[optB86b-vdW] WMoS2Te2 [P-6m2], neutral W-on-Te antisite, 24-atom cell, from the pure elements (remark: doubtful: it includes the strain energy of another functional's geometry): defect formation enthalpy ΔHf = 4.30 eV
[PBEsol] AlMn2B2 MAB phase, lead substituting for aluminum, 20% Pb-doped: mean density of states in a window of roughly ±0.4 eV centred on EF = 0.630 states/eV per atom, spin polarisation near the Fermi level = 10.36 %, net spin magnetisation per cell = 4.027 μ_B, max. atomic spin moment ms = 0.410 μ_B
[PBE+D3(BJ)] BiNaS2 (11-20) [#166], 4.0 Å thick layer (remark: doubtful: it includes the strain energy of another functional's geometry): surface energy per unit area = 0.48 J/m2
[PBE+D3] ordered AlP0.5As0.5 (100) [#115], 6.0 Å thick layer (remark: doubtful: it includes the strain energy of another functional's geometry): surface energy per unit area = 1.02 J/m2
[Stillinger-Weber (force field)] Cd3SSeTe [Imm2] (remark: without LO-TO splitting): highest-frequency Γ mode without LO–TO splitting = 363 1/cm
[PBEsol] ordered TiTa0.5Nb0.5B4 [#47], neutral missing boron atom (site 1 of 2), supercell of 24 atoms: average outward movement of the atoms coordinating the defect site = -0.004 Å, greatest distance moved by any host atom = 0.040 Å
[EAM (force field)] CoFe3 (010) [#65], 7.9 Å thick layer: surface energy per unit area = 1.60 J/m2
[HSE06+D3(BJ)] AlTlPAs (11-20) [#156], 10.3 Å thick layer: calculated minimum vertical band gap = 1.332 eV
[LDA] Al4Eu [#139]: max. atomic spin moment ms = 6.721 μ_B
[PBEsol] Zr3CN [R3c], S substituting for N, 1 in 6: mean density of states in a window of roughly ±0.4 eV centred on EF = 0.590 states/eV per atom
[r²SCAN] ThGaSi [I-4m2], (100) surface, 4.2 Å film: nearest-neighbor distance averaged over all atoms = 2.625 Å, height difference between the highest and lowest nuclei in the film = 2.896 Å, smallest interatomic separation = 2.398 Å
[PBEsol] cubic GaSb (110), 8.6 Å thick layer: EA = 4.04 eV; vs measured: electron affinity 4.06 eV (single crystal, (110) face, photoelectric threshold minus gap)